Computed values

[transition-state theory on rev-vdW-DF2//r²SCAN+rVV10] Cu2O(100) with 5.6 bridging OH per 100 Å² (model for the native oxide on copper), reaction C4H10O3P* + H2O → BuPO3H2 + OH* at a full inhibitor layer of butylphosphonic acid (bound by BuPO3H2 + OH* → PC4H10O3* + H2O; 5.6 per nm²), 1.43 nm² surface unit cell, gas-phase pressure of 10 Pa (remark: r2SCAN+rVV10 missed its lab check on layers' densities and losses; a higher saddle may lie on the way): Arrhenius activation energy of the reaction from the adsorbed state (250 °C) = 1.29 eV, log10 of the rate constant of the reaction from the adsorbed state in s⁻¹ (250 °C) = -2.7, log10 of the reverse rate constant in s⁻¹ (250 °C) = 9.3, log10 of the reaction probability per collision (250 °C) = -16.0
[transition-state theory on rev-vdW-DF2//r²SCAN+rVV10] bare ruthenium(0001), reaction Ru(tmm)(CO)3 → Ru(tmm)(CO)2* + CO* (Ru(tmm)(CO)3 = tricarbonyl(trimethylenemethane)ruthenium) at a full inhibitor layer of aniline (bound by aniline → C6H6N* + ½ H2; 1.9 per nm²), 1.57 nm² surface unit cell, gas-phase pressure of 10 Pa (remark: not checked against measurements; with estimated vibrations): Arrhenius activation energy of the reaction from the adsorbed state (250 °C) = 0.17 eV, log10 of the rate constant of the reaction from the adsorbed state in s⁻¹ (250 °C) = 11.5, log10 of the reverse rate constant in s⁻¹ (250 °C) = 9.2, log10 of the forward rate per site in s⁻¹, ignoring the reverse reaction (250 °C) = 4.2
[transition-state theory on optB88-vdW//r²SCAN+rVV10] silicon (100) surface, 2×1 dimer reconstruction, with one hydrogen atom on each dimer atom, reaction Si-H* + Ru(C6H6)(chd) → Si-Ru(chd)(C6H6·H)* (Ru(C6H6)(chd) = (benzene)(1,3-cyclohexadiene)ruthenium), 1.18 nm² surface unit cell, gas-phase pressure of 10 Pa (remark: r2SCAN+rVV10 missed its lab check on sticking probabilities; a higher saddle may lie on the way; a lower path may exist; an unconfirmed saddle): Arrhenius activation energy of the reaction from the adsorbed state (250 °C) = 0.86 eV, log10 of the rate constant of the reaction from the adsorbed state in s⁻¹ (250 °C) = 4.5, log10 of the reverse rate constant in s⁻¹ (250 °C) = 7.4, log10 of the forward rate per site in s⁻¹, ignoring the reverse reaction (250 °C) = -2.6
[transition-state theory on optB88-vdW//r²SCAN+rVV10] bare TiN(100) surface, reaction WF6 → WF5* + F* at a full inhibitor layer of acetylacetone (enol) (bound by Hacac → C5H7O2* + ½ H2; 3.4 per nm²), 1.78 nm² surface unit cell, gas-phase pressure of 10 Pa (remark: not checked against measurements; each molecule is taken to wait as the bound ion; its electronic state is in doubt; the adsorbed precursor is ionized, so this holds only at about one per cell; with estimated vibrations): Arrhenius activation energy of the reaction from the adsorbed state (400 °C) = 2.30 eV, log10 of the rate constant of the reaction from the adsorbed state in s⁻¹ (400 °C) = -6.4, log10 of the forward rate per site in s⁻¹, ignoring the reverse reaction (400 °C) = -9.5
[transition-state theory on r²SCAN+rVV10] amorphous Si3N4 with 4.3 NH2 and 4.3 NH per nm², reaction Ru(dmbd)(CO)3 → RuC9H10O3(NH2)* (in which the surface's Si-N bond parts, with what it took from the surface in brackets; Ru(dmbd)(CO)3 = tricarbonyl(2,3-dimethylbutadiene)ruthenium) at a full inhibitor layer of acetic acid (bound by AcOH + NH2* → C2H3O2* + NH3; 4.3 per nm²), 1.16 nm² cell, gas at 10 Pa (remark: not checked against measurements; its edge-sharing tetrahedra may be unusually reactive; one patch of a glass that a learned potential made; the slab has a lower form; with estimated vibrations): Arrhenius activation energy of the reaction from the adsorbed state (250 °C) = 1.67 eV, log10 of the prefactor of the reaction from the adsorbed state in s⁻¹ (250 °C) = 11.0, log10 of the rate constant of the reaction from the adsorbed state in s⁻¹ (250 °C) = -5.0, log10 of the reverse rate constant in s⁻¹ (250 °C) = -2.5, log10 of the reaction probability per collision (250 °C) = -17.5
[transition-state theory on HSE06-D3(BJ)//r²SCAN+rVV10] amorphous Al2O3 surface bearing 7.2 OH groups per nm², reaction O-H* + MoO2Cl2 → O-MoO2Cl* + HCl at a full inhibitor layer of pivalic acid (bound by tBuCOOH + OH* → C5H9O2* + H2O; 3.6 per nm²), less one molecule per cell,, 1.11 nm² surface unit cell, gas-phase pressure of 10 Pa (remark: not checked against measurements; from a constrained structure, not a true saddle; one patch of a glass that a learned potential made; the slab has a lower form; the true top may be higher; with estimated vibrations): Arrhenius activation energy of the reaction from the adsorbed state (400 °C) = 1.05 eV, log10 of the rate constant of the reaction from the adsorbed state in s⁻¹ (400 °C) = 5.4, log10 of the reaction probability per collision (400 °C) = -3.8
[transition-state theory on rev-vdW-DF2//r²SCAN+rVV10] bare copper(111), reaction HfCl4 → HfCl3* + Cl* at a full inhibitor layer of 1,3-dimethylimidazol-2-ylidene (bound by IMe → C5H7N2* + ½ H2; 3.4 per nm²), less one molecule per cell,, 1.48 nm² surface unit cell, gas-phase pressure of 10 Pa (remark: not checked against measurements; the inhibitors move aside, over an unknown barrier; with estimated vibrations): Arrhenius activation energy of the reaction from the adsorbed state (250 °C) = 0.45 eV, log10 of the rate constant of the reaction from the adsorbed state in s⁻¹ (250 °C) = 8.8, log10 of the reverse rate constant in s⁻¹ (250 °C) = 8.5, log10 of the forward rate per site in s⁻¹, ignoring the reverse reaction (250 °C) = 2.6
[transition-state theory on r²SCAN+rVV10] amorphous HfO2 surface bearing 6.7 OH groups per nm², reaction O-H* + MoCl5 → O-MoCl4* + HCl at a full inhibitor layer of butylphosphonic acid (bound by BuPO3H2 + OH* → PC4H10O3* + H2O; 3.3 per nm²), less one molecule per cell,, 1.19 nm² surface unit cell, gas-phase pressure of 10 Pa (remark: not checked against measurements; from a constrained structure, not a true saddle; one patch of a glass that a learned potential made; with estimated vibrations): Arrhenius activation energy of the reaction from the adsorbed state (400 °C) = 0.57 eV, log10 of the prefactor of the reaction from the adsorbed state in s⁻¹ (400 °C) = 13.2, log10 of the rate constant of the reaction from the adsorbed state in s⁻¹ (400 °C) = 8.9, log10 of the reaction probability per collision (400 °C) = -0.2